Simulation summary

* Ba2CuTeO6 (I4/mmm): r2SCAN electrons per atom (filled shells, Te 5p) 1.2, band centre from the valence band top (filled shells, Te 5p) -5.61 eV, electrons per atom (filled shells, O 2p) 5.2, band centre from the valence band top (filled shells, O 2p) -2.32 eV
* BaPb2MnBr8 (P2/m): HSE06 calculated least direct gap 3.75 eV, calculated band gap with spin-orbit coupling 3.12 eV
* HfTaMnFe (F-43m): r2SCAN electrons per atom (filled shells, Fe 3d) 6.9, band centre from the Fermi level (filled shells, Fe 3d) -2.21 eV
* NdTe (Fm-3m): r2SCAN+rVV10 mean Bader charge (Nd) 1.50 e, mean Bader charge (Te) -1.50 e